Calculations on an In atom (with a share of the trapped electrons; neighbours O at 2.09, 2.18, 2.28 and 2.44 Å; nearest metal Zn at 2.54 Å; 4.86 Å from the defect) at an O vacancy holding one H (charge -1; as H on metal; the missing O was bonded to 1 Ga and 3 Zn; nearest metals Zn at 1.8 Å, Zn at 1.9 Å, Zn at 2.0 Å, Ga at 3.0 Å and In at 3.3 Å) in amorphous InGaZnO4 with r2SCAN (remark: a learned potential made the glass; it may ionize in a larger cell; metals trap two of the electrons, and in HSE06 such forms are almost never as stable as charge +1) yield a gain ΔNs in sphere-integrated s-state occupation, referenced to the same atom in the defect-free system of 0.20.